Task: estimate the r2SCAN on HSE06 geometries result for a substitutional Mn dopant in silicon-I (charge -1, spin 2, about Cs symmetry, nucleus: Si with 3 Si at 2.33 to 2.36 Å and 1 Mn at 2.47 Å, 2.47 Å from the atom with the most spin) (remark: may be spin-contaminated).
Answer: site spin magnetisation (Voronoi-cell integration) -0.152 electrons

Task: estimate the DFT-HSE06 result for interstitial O in HfO2 (Pca21) (charge -1, spin 1/2, about C1 symmetry, nucleus: Hf with 7 O at 2.05 to 2.21 Å, 2.07 Å from the atom with the most spin) (remark: this charge is never the stable one; the electron may be partly the host's own).
Answer: site spin magnetisation (Voronoi-cell integration) -0.009 electrons, Np↑ − Np↓ in the atom's PAW sphere -0.001 electrons and d-projected spin magnetization within the atom's PAW sphere -0.009 electrons

Task: estimate the r2SCAN on HSE06 geometries result for substitutional Nb on the Si site in alpha-quartz silica (charge -1, spin 1, about C2 symmetry, nucleus: Nb with 4 O at 1.97 to 2.02 Å, part of the defect and with the most spin).
Answer: site spin magnetisation (Voronoi-cell integration) 1.520 electrons

Task: estimate the DD-PBE0 on HSE06 geometries result for a pair made of a N monovacancy and substitutional C on the N site in beta-silicon nitride (charge +1, spin 1/2, on the N site with 3 Si at a mean 1.74 Å and the N site with 3 Si at a mean 1.74 Å, about C1 symmetry, nucleus: Si with 3 N at 1.73 to 1.75 Å and 1 C at 1.82 Å, 1.82 Å from the atom with the most spin) (remark: this charge is never the stable one).
Answer: site spin magnetisation (Voronoi-cell integration) 0.017 electrons

Q: What does r2SCAN on HSE06 geometries give for a pair made of a H interstitial and substitutional Cl on the C site in 4H-silicon carbide (P63mc, #186) (4H polytype, charge +1, spin 1/2, on the quasi-cubic site of C, about C1 symmetry, nucleus: Si with 4 C at 1.89 to 1.90 Å and 1 Si at 2.61 Å, 2.61 Å from the atom with the most spin)?
A: The site spin magnetisation (Voronoi-cell integration) is 0.068 electrons.